{"compound": "ordered In0.5Al0.5Sb", "space_group": "R3m, rhombohedral", "system": "neutral antimony vacancy (V_Sb) (next to 1 Al and 3 In), 28-atom supercell, referenced to the pure elements", "method": "DFT (PBEsol)", "remark": "doubtful", "energy of formation [eV]": 2.00}
{"compound": "YScInN3", "space_group": "P3m1", "system": "neutral Y-on-Sc antisite, 24-atom cell, from the pure elements", "method": "DFT-LDA", "remark": "doubtful: it includes the strain energy of another functional's geometry", "energy of formation [eV]": 0.26}
{"compound": "TiCuAl4", "space_group": "Cmmm", "system": "neutral Al-on-Cu antisite, 24-atom cell, from the pure elements", "method": "DFT (PBE)", "energy of formation [eV]": 0.71}
{"compound": "ordered Zr0.5Ti0.5S2", "space_group": "P-3m1, trigonal", "system": "neutral titanium vacancy (V_Ti), 24-atom supercell, referenced to the pure elements", "method": "optB86b-vdW", "remark": "doubtful: it includes the strain energy of another functional's geometry", "energy of formation [eV]": 7.44}
{"compound": "Ga3Al3AsSb5", "space_group": "P1, triclinic", "system": "neutral aluminum vacancy (V_Al) (site 3 of 3), 24-atom supercell, referenced to the pure elements", "method": "DFT-LDA", "remark": "doubtful", "energy of formation [eV]": 1.99}
{"compound": "GaAl2N3", "space_group": "Cm, monoclinic", "system": "neutral aluminum on the gallium site (Al_Ga) (site 1 of 2), 36-atom supercell, referenced to the pure elements", "method": "DFT (PBEsol)", "remark": "doubtful: it includes the strain energy of another functional's geometry", "energy of formation [eV]": -1.87}
{"compound": "BaSr2Ti3O9", "space_group": "P-3m1, trigonal", "system": "neutral oxygen vacancy (V_O) (site 2 of 2), 30-atom supercell, referenced to the pure elements", "method": "PW91", "remark": "doubtful: it includes the strain energy of another functional's geometry", "energy of formation [eV]": 5.34}
{"compound": "CdHgZn2S4", "space_group": "P3m1", "system": "neutral Zn vacancy (site 1 of 2), under +2.4% of biaxial strain in the (0001) plane, 32-atom cell, from the pure elements", "method": "DFT (PBEsol)", "energy of formation [eV]": 3.69}